| Crystal | Space group | System | Method | Remark | Result |
|---|---|---|---|---|---|
| interstitial H in amorphous In-Ga-Zn oxide (In:Ga:Zn = 3:2:1) | - | charge -1, with H bonded to In at 1.83 Å, In at 1.90 Å, and 2.40 Å from the nearest O | r²SCAN | a learned potential made the glass; this method's wavenumbers just missed their lab check | largest harmonic wavenumber of the hydrogen vibrations 1652 cm^-1; Bader atomic charge of H -0.42 e |
| MgO | Fm-3m | vanadium (V, which isn't a vacancy) on Mg's site | DD-RSH-CAM | this method missed its lab check on levels | emission FWHM at 300 K for hole capture in charge state 0 0.81 eV |
| ZrC | Fm-3m | hydrogen at an interstitial site (H_{i}), ground-state configuration, H adjacent to 1 C, H2 gas as the H reservoir | r²SCAN | not checked against measurements | E_sol (no ZPE) 0.58 eV; E_sol (with ZPE) 0.75 eV |
| gaseous RuCp(CO) | - | name: carbonyl(cyclopentadienyl)ruthenium | ωB97M-V without VV10//ωB97X-D3(BJ) | not checked against measurements | mean electronic polarisability at zero frequency 15.6 Å^3 |
| an N dangling bond (backed by two Si) near the interface of Si3N4 on the polar faces of GaN | - | 4.8 Å into the amorphous Si3N4 from interface 2, the N face, (000-1), of GaN against Si3N4, total charge 0, reaction: N-H + H′2 → N-H′ + HH′ | RPBE | one path at one site in one model; not checked against measurements | initial-state energy EIS referenced to the isolated neutral passivated dangling bond and H2(g) 1.01 eV; EFS relative to isolated neutral passivated site + H2(g) 1.01 eV |
| Ir substituting for one Mo atom at a depth of 4.4 Å in Mo(110) | - | - | BEEF-vdW on rescaled rev-vdW-DF2 geometries | the same calculation in rev-vdW-DF2 missed its lab check on pure metals | energy to replace one molybdenum atom with iridium using the elemental solids as reservoirs 0.32 eV |
| SiH3(NEt2) adsorbed on amorphous SiO2 with 4.1 OH per nm² | - | molecular adsorbate, areal density 0.69 nm⁻² | rev-vdW-DF2//r2SCAN+rVV10 | the same calculation in r2SCAN+rVV10 missed its lab check; one small patch, and a learned potential made the glass; the surface is metastable, as it has a lower form | ΔE_ads (negative means binding) -0.90 eV |
| rutile TiO2 supercell (8 formula units) containing 2 oxygen vacancies and 2 Sr substituting for Ti | - | lowest-energy configuration found, relaxed to zero stress, space group P1, ideal rutile axes with a ≤ b, single domain at 0 K and constant strain | PBEsol | the same calculation in r2SCAN+rVV10 missed its lab check; the rutile cell is probably only metastable; the rutile cell is partly reconstructed; functionals give different forms of the rutile cell; undoped rutile TiO2 comes out much too soft | smallest principal component of the static permittivity tensor 11.7; intermediate principal static relative permittivity 21.2; largest principal zero-frequency dielectric constant 28.0 |
| reaction Ru(cymene)(chd)* → Ru(cymene)* + chd* on Ru(0001) precovered with 0.6 cymene per nm² | - | 1.59 nm² cell, chd: 1,3-cyclohexadiene, cymene: p-cymene | harmonic transition-state theory on r2SCAN+rVV10//rev-vdW-DF2 | the same calculation in rev-vdW-DF2 missed its lab check on clean surfaces' barriers; DFT didn't follow the whole path; the saddle is mainly another motion than the bond's breaking; may be too fast, as any rise to the separated fragments isn't counted | log10 of the forward rate constant in s⁻¹ at 200 °C -27.5; log10 of the forward rate constant in s⁻¹ at 300 °C -20.3; log10 of the forward rate constant in s⁻¹ at 400 °C -15.1; common logarithm of the reaction probability per surface collision from the gas phase at 300 °C, layer blocking not included -21.3 |
| alpha-Al2O3 | R-3c | defect pair of an aluminum vacancy and hydrogen at an interstitial site (V_{Al}–H_{i}), most stable configuration of each charge state | HSEsol | the spin is unsure; not checked against measurements | (0/-) level relative to the valence band maximum 1.32 eV; dε(0/-1)/dP, referenced to the VBM 1 meV/GPa; linear pressure coefficient of E_CBM − ε(0/-1) 48 meV/GPa |
| Cu3Au | Pm-3m | superlattice extrinsic stacking fault on (111), with a shift of 1/3[-1-12] on each of two neighbouring planes | r²SCAN | rough | expansion normal to the fault plane 0.01 Å |
| the gas-phase dissociative ionization e⁻ + Ru(CO)3(CNMe) → Ru(CO)2(CNMe) + CO⁺ + 2 e⁻ | - | CNMe: methyl isocyanide | PBE0-D3(BJ)//ωB97X-D3(BJ) | not checked against measurements | thermochemical threshold at 0 K 15.89 eV |
| gas-phase silylation MoH2Cp2 + SiH4 → MoH2(SiH3)Cp + CpH | - | - | PBE0-D3(BJ)//ωB97X-D3(BJ) | not checked against measurements; the saddle lies below the separated products | enthalpic barrier at 298 K from infinitely separated reactants along the triplet reaction path 195.9 kJ/mol |
| MnCl2(10-14) | - | reaction Mn* + 2 Cl* + Hacac(g) → Mn vacancy + MnCl(acac)(g) + HCl(g) at a top Mn atom (originally bonded to 5 Cl), lateral cell area of 1.58 nm² | rev-vdW-DF2//r2SCAN+rVV10 | r2SCAN+rVV10 missed its lab check on which materials etch | overall reaction energy per atom removed 2.21 eV |
| the reaction cyclo[C(CH2CH3)CH2CH2CHCH]* → EtCpH* + H* on Co(0001) | - | EtCpH: 1-ethylcyclopentadiene | harmonic transition-state theory on rev-vdW-DF2 | this method missed its lab check on barriers | log10 of the forward rate constant in s⁻¹ at 200 °C 11.2; log10 of the forward rate constant in s⁻¹ at 300 °C 11.5; log10 of the forward rate constant in s⁻¹ at 400 °C 11.8; log10 of the reverse rate coefficient in s⁻¹ per surface site at 300 °C, for unit coverages of the reacting species 7.5 |
| the gas-phase dissociative electron attachment e⁻ + Pt(CO)2(CNMe) → Pt(CO)2 + CNMe⁻ (as loosely held pieces) | - | CNMe: methyl isocyanide | r2SCAN-D4//ωB97X-D3(BJ) | not checked against measurements | thermochemical threshold at 0 K 1.51 eV |